DFT results

compound; space group; functional; remark; result
monoclinic Sn₂Ge₂STe₃; Cm, monoclinic; HSE06; doubtful: the result may have an error that comes from the set-up or the analysis; "threshold energy for strong absorption (10 per micrometer) 0.802 eV; optical reflectivity at a wavelength of 589 nm 72.68 %; optical constant n at 589 nm 5.239; imaginary part of the refractive index at 589 nm 6.146"
tetragonal B₄C₂SeS; I4̄, tetragonal; PBEsol+D3(BJ); -; "threshold energy for strong absorption (10 per micrometer) 3.930 eV; optical reflectivity at a wavelength of 589 nm 26.27 %; optical constant n at 589 nm 3.103; imaginary part of the refractive index at 589 nm 0.012; optical constant n at 193 nm 3.804; imaginary part of the refractive index at 193 nm 2.612"